Calculated properties

C_O near the a-HfO2/a-InGaZn4O7 interface, 0.2 Å into the amorphous HfO2 from interface 1 by TASK (remark: one site in one model; a metastable level in HSE06; includes a wider rearrangement of the stack; the same calculation in HSE06 missed its lab check) → (+3/+2) charge transition level above the VBM of amorphous InGaZn4O7 1.81 eV, (+1/0) charge transition level above the VBM of amorphous InGaZn4O7 1.72 eV